Calculated properties

Compound & Symmetry & Method & Volume [Å³/atom] \\
\hline
NiPd$_{2}$O$_{4}$ & Fd-3m, no. 227 & r2SCAN meta-GGA & 11.2 \\
Dy3RuAl3Si2 & P-62m & DFT (PBE) & 19.4 \\